{"compound": "K4(OCN)Br3", "space_group": "Pnma", "method": "diffusion Monte Carlo on cohesion (with LDA's fixed nodes)", "atomisation energy per atom calculated with diffusion QMC [eV atom⁻¹]": 3.91}
{"compound": "Sc2CHF", "space_group": "P3m1", "method": "diffusion Monte Carlo on cohesion (with LDA's fixed nodes)", "atomisation energy per atom calculated with diffusion QMC [eV atom⁻¹]": 5.28}
{"compound": "Be4SiP4", "space_group": "P-42m", "method": "diffusion Monte Carlo on cohesion (with LDA's fixed nodes)", "atomisation energy per atom calculated with diffusion QMC [eV atom⁻¹]": 3.83}
{"compound": "barium hexafluoroantimonate", "space_group": "P-1", "method": "diffusion Monte Carlo on cohesion (with LDA's fixed nodes)", "atomisation energy per atom calculated with diffusion QMC [eV atom⁻¹]": 4.06}
{"compound": "MgB4", "space_group": "Pnma", "method": "diffusion Monte Carlo on cohesion (with LDA's fixed nodes)", "atomisation energy per atom calculated with diffusion QMC [eV atom⁻¹]": 5.26}
{"compound": "tristrontium aluminate", "space_group": "I4/mmm", "method": "diffusion Monte Carlo on cohesion (with LDA's fixed nodes)", "atomisation energy per atom calculated with diffusion QMC [eV atom⁻¹]": 5.84}
{"compound": "potassium hexafluorophosphate", "space_group": "R-3", "method": "diffusion Monte Carlo on cohesion (with LDA's fixed nodes)", "atomisation energy per atom calculated with diffusion QMC [eV atom⁻¹]": 4.26}
{"compound": "AlSbO4", "space_group": "Cmmm", "method": "diffusion Monte Carlo on cohesion (with LDA's fixed nodes)", "atomisation energy per atom calculated with diffusion QMC [eV atom⁻¹]": 5.29}